Calculations on an O vacancy near the interface of SiO2 on Si3N4 (model 2) (2-coordinated site (all Si) in amorphous SiO₂, 1.3 Å away from interface 1) with HISS (remark: one site in one model; includes a wider rearrangement of the stack; the same calculation in HSE06 missed its lab check) yield an effective U for charge state -1 of 0.59 eV. Calculations on Cu on Ga's site near the interface of amorphous Al2O3 on amorphous InGa3Zn2O8 (0.4 Å into the amorphous InGa3Zn2O8 from interface 1, at a site bonded to 4 O) with r²SCAN (remark: one site in one model; includes a wider rearrangement of the stack; not converged with the cell's size; its depth differs with its charge) yield an effective U for charge state +2 of 0.65 eV and an effective U for charge state +1 of -1.75 eV. Calculations on an O vacancy defect near the interface of an amorphous SiO₂ film with a β-Ga₂O₃(010) substrate (5.3 Å into β-Ga₂O₃ from interface 1, site bonded to 3 Ga) with r²SCAN (remark: one site in one model; the same calculation in HSE06 missed its lab check) yield an effective U for charge state +1 of -0.54 eV. With r²SCAN, we obtain for a near-interface oxygen vacancy in the Al₂O₃/Ga-terminated GaAs(001) stack (1.3 Å into the amorphous Al2O3 from interface 2, the lower cation-terminated (001) face of GaAs against Al2O3, at a site bonded to 2 Al + 1 Ga) (remark: one site in one model; not converged with the cell's size; a lower structure may be missing; the same calculation in HSE06 missed its lab check) an effective U for charge state +1 of 0.14 eV.